| Compound | System | Method | Remark | Nearest-neighbour distance from the molecule's Mo to inhibitor H [Å] | Precursor Mo height relative to the top of the undisturbed layer (highest heavy atom) [Å] | net QTAIM (Bader) charge of the adsorbed species [e] |
|---|---|---|---|---|---|---|
| β-Si3N4(0001) with 6.0 OH and 6.0 NH per nm² | MoO2Cl2 adsorbed on a full inhibitor layer of (dimethylamino)trimethylsilane (bound by SiMe3(NMe2) + H* → SiC3H9* + C2H7N; 2.0 per nm²), 1.50 nm² cell | r2SCAN+rVV10 | the slab has a lower form | 3.23 | 2.0 | -0.01 |